Calculated properties

Q: What does rev-vdW-DF2 give for MgPt₉Al₂ (P4/mmm)?
A: The electronic DOS in a window of about ±0.4 eV centered on the Fermi energy is 0.652 states/eV per atom.

Q: What does HSE06 give for lithium substituting for silver (Li_Ag) in ScPd₂Ag (P4/mmm) (1 out of 8)?
A: The electronic DOS in a window of about ±0.4 eV centered on the Fermi energy is 0.317 states/eV per atom.